With DFT-r2SCAN, we obtain for bixbyite In2O3 a Bader volume averaged over In sites of 12.3 Å³ and a Bader volume averaged over O sites of 13.6 Å³.
With DFT-r2SCAN, we obtain for vanadium gold gallium nitride (V4AuGaN2) (P-6m2) a Bader volume averaged over V sites of 9.4 Å³, a Bader volume averaged over Au sites of 20.9 Å³, a Bader volume averaged over Ga sites of 18.3 Å³ and a Bader volume averaged over N sites of 9.8 Å³.
With DFT-r2SCAN, we obtain for La4MgAg3 (Pmmm) a Bader volume averaged over La sites of 26.9 Å³, a Bader volume averaged over Mg sites of 24.2 Å³ and a Bader volume averaged over Ag sites of 32.3 Å³.
With DFT-r2SCAN, we obtain for barium lutetium rhenium oxide (Ba2LuReO6) (Fm-3m) a Bader volume averaged over Ba sites of 22.1 Å³, a Bader volume averaged over Lu sites of 11.3 Å³, a Bader volume averaged over Re sites of 10.0 Å³ and a Bader volume averaged over O sites of 13.0 Å³.
Calculations on TiTaAuC (R3m) with DFT-r2SCAN yield a Bader volume averaged over Ti sites of 9.7 Å³, a Bader volume averaged over Ta sites of 12.8 Å³, a Bader volume averaged over Au sites of 22.8 Å³ and a Bader volume averaged over C sites of 11.9 Å³.
With DFT-r2SCAN, we obtain for K2Pb2Ti2O7 (P-3) a Bader volume averaged over K sites of 20.2 Å³, a Bader volume averaged over Pb sites of 29.8 Å³, a Bader volume averaged over Ti sites of 8.6 Å³ and a Bader volume averaged over O sites of 18.2 Å³.
With DFT-r2SCAN, we obtain for intermetallic BaCa2Ag2Sn2 (R-3m) a Bader volume averaged over Ba sites of 30.8 Å³, a Bader volume averaged over Ca sites of 16.2 Å³, a Bader volume averaged over Ag sites of 30.8 Å³ and a Bader volume averaged over Sn sites of 42.7 Å³.
Calculations on Ni(CH3O2N2)2·2H2O (C2/c) with r2SCAN+U+rVV10 yield a Bader volume averaged over Ni sites of 9.2 Å³, a Bader volume averaged over C sites of 3.5 Å³, a Bader volume averaged over O sites of 15.8 Å³, a Bader volume averaged over N sites of 12.5 Å³ and a Bader volume averaged over H sites of 2.5 Å³.
Calculations on AsS2Sc6Se3 (C2/m) with DFT-r2SCAN yield a Bader volume averaged over Sc sites of 11.2 Å³, a Bader volume averaged over As sites of 29.0 Å³, a Bader volume averaged over Se sites of 29.2 Å³ and a Bader volume averaged over S sites of 25.2 Å³.
Calculations on intermetallic Sr2Pd4AgSn3 (P-4m2) with DFT-r2SCAN yield a Bader volume averaged over Sr sites of 19.6 Å³, a Bader volume averaged over Pd sites of 23.9 Å³, a Bader volume averaged over Ag sites of 21.6 Å³ and a Bader volume averaged over Sn sites of 24.1 Å³.
With DFT-r2SCAN, we obtain for hafnium cobalt silicide (Hf2CoSi2) (C2/m) a Bader volume averaged over Hf sites of 14.2 Å³, a Bader volume averaged over Co sites of 13.8 Å³ and a Bader volume averaged over Si sites of 17.4 Å³.
With DFT-r2SCAN, we obtain for intermetallic MnNi6Rh5 (Immm) a Bader volume averaged over Mn sites of 10.2 Å³, a Bader volume averaged over Ni sites of 10.9 Å³ and a Bader volume averaged over Rh sites of 14.7 Å³.